Calculations on an In atom (neighbours O at 1.99, 2.06, 2.14, 2.14 and 2.51 Å; nearest metal In at 3.13 Å; 2.62 Å from the defect) at interstitial H (charge 0; as H on metal; nearest metals Zn at 1.7 Å, In at 2.6 Å, In at 2.8 Å, In at 3.0 Å and Ga at 3.2 Å) in a-InGaZnO4 at a low density of 4.75 g/cm³ with HSE06 on r2SCAN geometries (remark: a learned potential made the glass; the structure isn't a minimum in HSE06; this method's Ga and In couplings were 30 to 70% too small in two measured radicals; the isotropic part lacks core polarization; this form is never the stable one in HSE06) yield an isotropic hyperfine parameter a for In-115 of -101 MHz, a smallest-magnitude eigenvalue of the In-115 hyperfine matrix of -98.0 MHz, a principal ¹¹⁵In hyperfine coupling constant of intermediate magnitude of -100 MHz and a largest-magnitude principal value of the ¹¹⁵In hyperfine tensor of -105 MHz.